First-principles data

Calculations on Ru(dmbd)(CO)3(ads) → Ru(CH3C(CH2)C(CH2)CH2)(CO)3(ads) + H(ads) on Ru(10-15) bearing 5.9 NH per square nanometre (1.69 nm² cell, dmbd: 2,3-dimethylbutadiene) with harmonic transition-state theory on rev-vdW-DF2 (remark: this method missed its lab check on clean surfaces' barriers; the barrier may be far too high, as the path may not begin at the reactant's lowest pose; the layer rearranges into a higher form than its reference, and a lower one may exist; the search may have missed a lower arrangement of the layer; may be too fast, as any rise to the separated fragments isn't counted; further bonds break past the saddle) yield a log10 of the reactive sticking coefficient at 300 °C, neglecting site blocking by the layer of 0.0. Calculations on the reaction Mo((CH3)3CN)2Cl2* → Mo((CH3)3CN)2Cl* + Cl* on Mo(110) precovered with 24.0 B per nm² (1.75 nm² cell) with harmonic transition-state theory on rev-vdW-DF2 (remark: this method missed its lab check on clean surfaces' barriers; the barrier may be far too high, as the path may not begin at the reactant's lowest pose; the search may have missed a lower arrangement of the layer; no saddle was found on the path; may be too fast, as any rise to the separated fragments isn't counted) yield a log10 of the reaction probability per incident gas molecule at 300 °C of 0.0. With harmonic transition-state theory on rev-vdW-DF2, we obtain for the reaction HCOOH* → CHOH* + O* on Ir(111) precovered with 1.9 acac per nm² (1.61 nm² cell, acac: acetylacetonate) (remark: this method missed its lab check on clean surfaces' barriers; any barrier to entering the layer is left out) a log10 of the reactive sticking coefficient at 300 °C, neglecting site blocking by the layer of -6.5. Calculations on the reaction NH3* → NH2* + H* on Rh(211) precovered with 1.7 acac per nm² (1.78 nm² cell, acac: acetylacetonate) with harmonic transition-state theory on optB88-vdW//rev-vdW-DF2 (remark: the same calculation in rev-vdW-DF2 missed its lab check on clean surfaces' barriers; any barrier to entering the layer is left out) yield a log10 of the reactive sticking coefficient at 300 °C, neglecting site blocking by the layer of -0.6. Calculations on the elementary step RuH2(PF3)4* → RuH(PF3)4* + H* on RuAl(100) (Al termination) with C2H5 pre-adsorbed at 4.3 per nm² (1.61 nm² cell) with harmonic transition-state theory on r2SCAN+rVV10//rev-vdW-DF2 (remark: the same calculation in rev-vdW-DF2 missed its lab check on clean surfaces' barriers; the program warned about an electronic state; may be too fast, as any rise to the separated fragments isn't counted) yield a log10 of the reactive sticking coefficient at 300 °C, neglecting site blocking by the layer of -10.9. With harmonic transition-state theory on RPBE//rev-vdW-DF2, we obtain for the decomposition of adsorbed SiCl4 to adsorbed SiCl3 and adsorbed Cl on silicon-terminated tetragonal MoSi2(112) with 8.1 preadsorbed chlorine atoms per square nanometer (1.24 nm² cell) (remark: the layer has a lower arrangement that the search missed; the saddle has no imaginary mode on a rigid slab; the surface itself rearranges; the layer rearranges into a higher form than its reference, and a lower one may exist; may include a further rebuilding of the surface; the saddle is mainly another motion than the bond's breaking; may be too fast, as any rise to the separated fragments isn't counted) a log10 of the reactive sticking coefficient at 300 °C, neglecting site blocking by the layer of -38.2.